Computed values

Within transition-state theory on optB88-vdW//r²SCAN+rVV10, the reaction [C4H10O2Si]H* + Ru(EtCp)2 → [C4H10O2Si]Ru(EtCp)* + EtCpH (Ru(EtCp)2 = bis(ethylcyclopentadienyl)ruthenium) at a full inhibitor layer of butyltrihydroxysilane (bound by Si(nBu)(OH)3 + H* → SiC4H11O2* + H2O; 2.8 per nm²) on amorphous SiO2 with 4.1 OH per nm² (1.45 nm² cell, gas at 10 Pa) (remark: not checked against measurements; one patch of a glass that a learned potential made; the slab has a lower form; with estimated vibrations) is found to have a log10 of the net rate per site in s⁻¹ at 150 °C, ignoring competing reactions of -14.8, a log10 of the net rate per site in s⁻¹ at 250 °C, ignoring competing reactions of -12.9 and a log10 of the net rate per site in s⁻¹ at 350 °C, ignoring competing reactions of -10.7.